Computed values

With PBE+D3(BJ), we obtain for WMo₃S₈ in Cm, monoclinic (-2% uniaxial strain parallel to [010]) a longest distance from W to its first shell of neighbours of 2.406 Å and a mean transverse strain of 0.424 %.

Calculations on PtGe3Se3Te in P4/mmm with MACE-MPA-0 (machine-learned potential) yield a shear modulus (Hill average) of 34.19 GPa, a Young's modulus (Hill average) of 88.49 GPa, an elastic constant C11 of 176.1 GPa, an elastic constant C12 of 14.22 GPa, an elastic constant C13 of 20.73 GPa and an elastic constant C33 of 180.7 GPa.

Calculations on Cd₂Zn₂S₃Se in R3m, rhombohedral (+1.5% uniaxial strain parallel to [0001]) with DFT (r2SCAN) yield a hole mass (harmonic mean over directions) of 0.425 m_e, an energy relative to the unstrained cell of 1.440 meV/atom and a uniaxial stress, positive in tension of 1.454 GPa.

With HSE06@PBE, we obtain for Ta₃NbO₁₀ in Pm, monoclinic a computed band gap of 4.01 eV.